First-principles data

DD-PBE0 on HSE06 geometries run on 4H-carborundum, Al_Si–Cl_C center, 4H polytype, charge +1, spin 1/2, on the hexagonal site of C and the hexagonal site of Si, about Cs symmetry, nucleus: Cl with 3 Si at 2.24 to 2.48 Å and 1 Al at 2.30 Å, part of the defect, 2.48 Å from the atom with the most spin (remark: the isotropic part lacks core polarization) finished: isotropic ³⁵Cl hyperfine coupling a = 71.6 MHz, axial ³⁵Cl hyperfine coupling b (A∥ = a + 2b) = 1.92 MHz
DD-PBE0 on HSE06 geometries run on monoclinic ZrO2 (P21/c), Cl on O's site next to N on O's site, charge +3, spin 1/2, on the O site with 3 Zr at a mean 2.09 Å and the O site with 3 Zr at a mean 2.09 Å, about C1 symmetry, nucleus: Cl with 4 Zr at 2.45 to 2.97 Å and 3 O at 2.62 to 2.80 Å, part of the defect, 2.99 Å from the atom with the most spin (remark: the isotropic part lacks core polarization) finished: isotropic ³⁵Cl hyperfine coupling a = 4.08 MHz, axial ³⁵Cl hyperfine coupling b (A∥ = a + 2b) = 1.28 MHz